Simulation summary

DFT (r2SCAN) run on monoclinic Sr₂GaSbO₆ (space group No. 14), 121Sb Mössbauer effect finished: isomer shift against InSb (Sb) = 8.60 mm/s, quadrupole coupling (Sb) = -0.17 mm/s, field gradient Vzz (Sb) = 0.39 ×10²¹ V/m², field gradient's asymmetry (Sb) = 0.51
r²SCAN+rVV10 run on monoclinic Sn₃SbSe₆ (space group No. 11), 121Sb Mössbauer effect finished: isomer shift against InSb (Sb) = -7.05 mm/s, quadrupole coupling (Sb) = -1.18 mm/s, field gradient Vzz (Sb) = 2.70 ×10²¹ V/m², field gradient's asymmetry (Sb) = 0.80
DFT (r2SCAN) run on cubic NiRhCuSb (space group No. 216), 121Sb Mössbauer effect finished: isomer shift against InSb (Sb) = 3.44 mm/s, quadrupole coupling (Sb) = 0.00 mm/s
r²SCAN+rVV10 run on BaPtAuBiSb (space group P21/m), 121Sb Mössbauer spectrum finished: isomer shift against InSb (Sb) = 0.40 mm/s, quadrupole coupling (Sb) = 1.38 mm/s, field gradient Vzz (Sb) = -3.15 ×10²¹ V/m², field gradient's asymmetry (Sb) = 0.02
r²SCAN+rVV10 run on tetragonal Th₅GeSb₄ (space group No. 87), 121Sb Mössbauer effect finished: isomer shift against InSb (Sb) = 1.38 mm/s, quadrupole coupling (Sb) = -1.18 mm/s, field gradient Vzz (Sb) = 2.69 ×10²¹ V/m², field gradient's asymmetry (Sb) = 0.10
DFT (r2SCAN) run on Dy3Cu3Sb4 (space group I-43d), 121Sb Mössbauer spectrum finished: isomer shift against InSb (Sb) = 1.24 mm/s, quadrupole coupling (Sb) = 7.34 mm/s, field gradient Vzz (Sb) = -16.7 ×10²¹ V/m², field gradient's asymmetry (Sb) = 0.00
DFT (r2SCAN) run on Mg14NbSb (space group P-6m2), 121Sb Mössbauer spectrum finished: isomer shift against InSb (Sb) = -0.53 mm/s, quadrupole coupling (Sb) = 0.93 mm/s, field gradient Vzz (Sb) = -2.11 ×10²¹ V/m², field gradient's asymmetry (Sb) = 0.09
r²SCAN+rVV10 run on tetragonal ordered KCaSb₀.₅P₀.₅ (space group No. 99), 121Sb Mössbauer effect finished: isomer shift against InSb (Sb) = 1.40 mm/s, quadrupole coupling (Sb) = -3.22 mm/s, field gradient Vzz (Sb) = 7.35 ×10²¹ V/m², field gradient's asymmetry (Sb) = 0.00
DFT (r2SCAN) run on hexagonal Ti₄GeC₂Sb (space group No. 187), 121Sb Mössbauer effect finished: isomer shift against InSb (Sb) = -0.05 mm/s, quadrupole coupling (Sb) = 11.45 mm/s, field gradient Vzz (Sb) = -26.1 ×10²¹ V/m², field gradient's asymmetry (Sb) = 0.00
DFT (r2SCAN) run on MnCoRhSb (space group F-43m), 121Sb Mössbauer spectrum finished: isomer shift against InSb (Sb) = 3.52 mm/s, quadrupole coupling (Sb) = 0.00 mm/s
DFT (r2SCAN) run on monoclinic ordered BaPt₃Sb₀.₅P₀.₅ (space group No. 12), 121Sb Mössbauer effect finished: isomer shift against InSb (Sb) = 3.03 mm/s, quadrupole coupling (Sb) = 2.43 mm/s, field gradient Vzz (Sb) = -5.54 ×10²¹ V/m², field gradient's asymmetry (Sb) = 0.66
r²SCAN+rVV10 run on monoclinic La₆GeSb₂Se₃ (space group No. 12), 121Sb Mössbauer effect finished: isomer shift against InSb (Sb) = 1.16 mm/s, quadrupole coupling (Sb) = -0.84 mm/s, field gradient Vzz (Sb) = 1.91 ×10²¹ V/m², field gradient's asymmetry (Sb) = 0.45
r²SCAN+rVV10 run on AgSb2Te3 (space group Immm), 121Sb Mössbauer spectrum finished: isomer shift against InSb (Sb) = -5.00 mm/s, quadrupole coupling (Sb) = 6.45 mm/s, field gradient Vzz (Sb) = -14.7 ×10²¹ V/m², field gradient's asymmetry (Sb) = 0.02
DFT (r2SCAN) run on Mg2MnSbO6 (space group P21/m), 121Sb Mössbauer spectrum finished: isomer shift against InSb (Sb) = 7.90 mm/s, quadrupole coupling (Sb) = -6.80 mm/s, field gradient Vzz (Sb) = 15.5 ×10²¹ V/m², field gradient's asymmetry (Sb) = 0.62
DFT (r2SCAN) run on hexagonal Pd₆InSb₂ (space group No. 189), 121Sb Mössbauer effect finished: isomer shift against InSb (Sb) = 0.81 mm/s, quadrupole coupling (Sb) = -7.70 mm/s, field gradient Vzz (Sb) = 17.6 ×10²¹ V/m², field gradient's asymmetry (Sb) = 0.00
DFT (r2SCAN) run on LiTa2SbO8 (space group Cmmm), 121Sb Mössbauer spectrum finished: isomer shift against InSb (Sb) = 8.68 mm/s, quadrupole coupling (Sb) = -5.51 mm/s, field gradient Vzz (Sb) = 12.6 ×10²¹ V/m², field gradient's asymmetry (Sb) = 0.06
r²SCAN+rVV10 run on triclinic Au₃Sb₂Te₂ (space group No. 2), 121Sb Mössbauer effect finished: isomer shift against InSb (Sb) = -2.48 mm/s, quadrupole coupling (Sb) = -5.84 mm/s, field gradient Vzz (Sb) = 13.3 ×10²¹ V/m², field gradient's asymmetry (Sb) = 0.67
DFT (r2SCAN) run on orthorhombic ScPd₈Sb₂ (space group No. 71), 121Sb Mössbauer effect finished: isomer shift against InSb (Sb) = 1.64 mm/s, quadrupole coupling (Sb) = -1.82 mm/s, field gradient Vzz (Sb) = 4.15 ×10²¹ V/m², field gradient's asymmetry (Sb) = 0.68
DFT (r2SCAN) run on tetragonal Hf₂NiRuSb₂ (space group No. 122), 121Sb Mössbauer effect finished: isomer shift against InSb (Sb) = 2.82 mm/s, quadrupole coupling (Sb) = 3.03 mm/s, field gradient Vzz (Sb) = 6.92 ×10²¹ V/m², field gradient's asymmetry (Sb) = 0.99
r²SCAN+rVV10 run on orthorhombic Na₃Ca₂YbBiSb₂ (space group No. 38), 121Sb Mössbauer effect finished: isomer shift against InSb (Sb) = 1.51 mm/s, quadrupole coupling (Sb) = -1.10 mm/s, field gradient Vzz (Sb) = 2.52 ×10²¹ V/m², field gradient's asymmetry (Sb) = 0.56
DFT (r2SCAN) run on monoclinic Ca₂ScSbO₆ (space group No. 11), 121Sb Mössbauer effect finished: isomer shift against InSb (Sb) = 8.17 mm/s, quadrupole coupling (Sb) = -7.16 mm/s, field gradient Vzz (Sb) = 16.3 ×10²¹ V/m², field gradient's asymmetry (Sb) = 0.13
DFT (r2SCAN) run on hexagonal Hf₃Zr₃ZnSb₂ (space group No. 189), 121Sb Mössbauer effect finished: isomer shift against InSb (Sb) = 2.28 mm/s, quadrupole coupling (Sb) = -0.97 mm/s, field gradient Vzz (Sb) = 2.21 ×10²¹ V/m², field gradient's asymmetry (Sb) = 0.00
DFT (r2SCAN) run on tetragonal ScRh₂Sb (space group No. 123), 121Sb Mössbauer effect finished: isomer shift against InSb (Sb) = 1.88 mm/s, quadrupole coupling (Sb) = -2.93 mm/s, field gradient Vzz (Sb) = 6.68 ×10²¹ V/m², field gradient's asymmetry (Sb) = 0.00
r²SCAN+rVV10 run on Sc2BiSb (space group P63/mmc), 121Sb Mössbauer spectrum finished: isomer shift against InSb (Sb) = 1.37 mm/s, quadrupole coupling (Sb) = -0.77 mm/s, field gradient Vzz (Sb) = 1.75 ×10²¹ V/m², field gradient's asymmetry (Sb) = 0.00
r²SCAN+rVV10 run on orthorhombic La₇SbS₅ (space group No. 63), 121Sb Mössbauer effect finished: isomer shift against InSb (Sb) = 1.26 mm/s, quadrupole coupling (Sb) = 4.59 mm/s, field gradient Vzz (Sb) = -10.5 ×10²¹ V/m², field gradient's asymmetry (Sb) = 0.44
r²SCAN+rVV10 run on cubic Tl₃SbSe₃ (space group No. 198), 121Sb Mössbauer effect finished: isomer shift against InSb (Sb) = -3.67 mm/s, quadrupole coupling (Sb) = 8.50 mm/s, field gradient Vzz (Sb) = -19.4 ×10²¹ V/m², field gradient's asymmetry (Sb) = 0.00
r²SCAN+rVV10 run on monoclinic Ba₆Sb₂PS (space group No. 14), 121Sb Mössbauer effect finished: isomer shift against InSb (Sb) = 0.95 mm/s, quadrupole coupling (Sb) = 2.38 mm/s, field gradient Vzz (Sb) = -5.44 ×10²¹ V/m², field gradient's asymmetry (Sb) = 0.69
DFT (r2SCAN) run on tetragonal Sr₂Rh₄Ge₃Sb (space group No. 115), 121Sb Mössbauer effect finished: isomer shift against InSb (Sb) = 1.49 mm/s, quadrupole coupling (Sb) = 8.10 mm/s, field gradient Vzz (Sb) = -18.5 ×10²¹ V/m², field gradient's asymmetry (Sb) = 0.00
DFT (r2SCAN) run on monoclinic ZnSbF₅ (space group No. 14), 121Sb Mössbauer effect finished: isomer shift against InSb (Sb) = -8.03 mm/s, quadrupole coupling (Sb) = 10.75 mm/s, field gradient Vzz (Sb) = -24.5 ×10²¹ V/m², field gradient's asymmetry (Sb) = 0.04
DFT (r2SCAN) run on tetragonal Au₄Sb (space group No. 87), 121Sb Mössbauer effect finished: isomer shift against InSb (Sb) = -4.11 mm/s, quadrupole coupling (Sb) = 0.14 mm/s, field gradient Vzz (Sb) = -0.33 ×10²¹ V/m², field gradient's asymmetry (Sb) = 0.00
DFT (r2SCAN) run on triclinic Ag₆ZnSb (space group No. 2), 121Sb Mössbauer effect finished: isomer shift against InSb (Sb) = -1.32 mm/s, quadrupole coupling (Sb) = -3.77 mm/s, field gradient Vzz (Sb) = 8.60 ×10²¹ V/m², field gradient's asymmetry (Sb) = 0.28
DFT (r2SCAN) run on hexagonal Sc₄C₂SbS (space group No. 187), 121Sb Mössbauer effect finished: isomer shift against InSb (Sb) = -0.64 mm/s, quadrupole coupling (Sb) = 15.42 mm/s, field gradient Vzz (Sb) = -35.2 ×10²¹ V/m², field gradient's asymmetry (Sb) = 0.00